La2AuCu2 [P4/mbm], neutral vacant Cu site, 30-atom cell, chemical potentials of the pure elements / PET-OMat-S (machine-learned potential) / energy of formation 0.32 eV
In3GaPSb3 [P1], neutral antisite Ga on the Sb sublattice (next to 4 In), 32-atom cell, chemical potentials of the pure elements / PBEsol / energy of formation 1.27 eV
Pd2Te3 [P-3m1], neutral interstitial Te, tellurium-rich, 30 atoms/cell / r²SCAN / energy of formation 1.78 eV
CdZn7S6Se2 [P3m1], neutral Li at an interstitial site, 48-atom cell, chemical potentials of the pure elements / PBEsol / energy of formation 0.66 eV
Mn2PdAu3 [Cmmm], neutral vacant Mn site, 36-atom cell, chemical potentials of the pure elements / r²SCAN / energy of formation 1.23 eV
InGaAlN3 [P3m1], neutral vacant Al site, 24-atom cell, chemical potentials of the pure elements / TPSS (remark: doubtful: it includes the strain energy of another functional's geometry) / energy of formation 8.42 eV
Y5NiPb3 [P63/mcm], neutral antisite Y on the Ni sublattice, 36-atom cell, chemical potentials of the pure elements / r²SCAN / energy of formation 2.07 eV
Sn3Ge2 [I-4m2], neutral interstitial Sn, tin-rich, 30 atoms/cell / r²SCAN+D3(BJ) (remark: doubtful: it includes the strain energy of another functional's geometry) / energy of formation 2.59 eV
Cs2SnZn2Te4 [P-1], neutral Cs vacancy, 27-atom cell, from the pure elements / r²SCAN (remark: doubtful: it includes the strain energy of another functional's geometry) / energy of formation 2.33 eV
KTaO3 [R-3], neutral K vacancy, 40-atom cell, from the pure elements / PET-OMat-S (machine-learned potential) / energy of formation 3.14 eV
Rb2GeCl4Br2 [I4/mmm], neutral vacant Ge site, 36-atom cell, chemical potentials of the pure elements / r²SCAN+D3(BJ)-ATM (remark: doubtful: it includes the strain energy of another functional's geometry) / energy of formation 6.89 eV
Mg2Sc3GaO8 [Cm], neutral vacant Sc site (site 3 of 3), 28-atom cell, chemical potentials of the pure elements / r²SCAN / energy of formation 14.31 eV
MgCd2S3 [Cm], neutral vacant S site (site 1 of 6), 36-atom cell, chemical potentials of the pure elements / LAK (remark: doubtful: it includes the strain energy of another functional's geometry) / energy of formation 4.07 eV
PdCuIn4 [I422], neutral vacant Pd site, 24-atom cell, chemical potentials of the pure elements / mBEEF (remark: doubtful: it includes the strain energy of another functional's geometry) / energy of formation 1.61 eV
Cd8S2Se5Te [Cm], neutral Se vacancy (site 2 of 5), 32-atom cell, from the pure elements / r²SCAN+D4 (remark: doubtful: it includes the strain energy of another functional's geometry) / energy of formation 3.12 eV
InGa2N2As [Imm2], neutral vacant Ga site (next to 4 N), 30-atom cell, chemical potentials of the pure elements / LDA (remark: doubtful: it includes the strain energy of another functional's geometry) / energy of formation 2.27 eV
RbKTl2Cl4 [P2/m], neutral K-on-Rb antisite, 32-atom cell, from the pure elements / r²SCAN / energy of formation -0.04 eV
K3YCl6 [R-3], neutral interstitial Cl, 30-atom cell, chemical potentials of the pure elements / PET-OMat-S (machine-learned potential) (remark: doubtful: the cell, or its vacuum, may be too small for this result) / energy of formation 0.09 eV
TiTaCo3Cu [R3m], neutral antisite Ti on the Ta sublattice, 24-atom cell, chemical potentials of the pure elements / PBEsol / energy of formation -0.22 eV
Nb5TiC6 [C2/m], neutral vacant C site (site 2 of 2), 36-atom cell, chemical potentials of the pure elements / r²SCAN+SOC (remark: doubtful: it includes the strain energy of another functional's geometry) / energy of formation 0.40 eV
WMo5Al2 [P-4m2], neutral vacant W site, 32-atom cell, chemical potentials of the pure elements / PBEsol / energy of formation 3.43 eV
HfRhSn [P-62c], neutral Sn-on-Rh antisite (9-fold site), 36-atom cell, from the pure elements / HSE06 (remark: doubtful: it includes the strain energy of another functional's geometry) / energy of formation 5.05 eV
GaAl5As4Sb2 [P2], neutral Ga-on-As antisite (site 1 of 3), 24-atom cell, from the pure elements / HSE06 (remark: doubtful: it includes the strain energy of another functional's geometry) / energy of formation 2.73 eV
GaAl5N4P2 [P3m1], neutral interstitial Ga, 36-atom cell, chemical potentials of the pure elements / r²SCAN+rVV10 / energy of formation 4.12 eV